Computed values

1. a-SiO2 (4.1 OH/nm²), band of the antisymmetric deformation of CH3 bonded to N (2 modes per cell) at the reacting site after the step (O)2Hf(NEtMe)2* + H2O → (O)2Hf(NEtMe)(OH)* + HNEtMe (earlier: Hf(NEtMe)4 binds at O-H and loses NEtMe as HNEtMe, then the grafted group loses NEtMe as HNEtMe to another O-H), computational cell 1.5 nm² in area: r²SCAN+rVV10 (remark: not checked against measurements; one small patch, and a learned potential made the glass; the product may have lower forms) IR intensity per cell from the dynamic dipole normal to the surface 3.1 km/mol
2. H-passivated Si(100)-2×1 surface made up of H–Si–Si–H dimers, band of the umbrella of CH3 bonded to Si (3 modes per cell) at the reacting site after the step Si-H* + SiMe3(NMe2) → Si-SiMe3* + HNMe2, computational cell 1.2 nm² in area: DFT-PBEsol (remark: not checked against measurements; the product may have lower forms) IR intensity per cell from the dynamic dipole normal to the surface 6.6 km/mol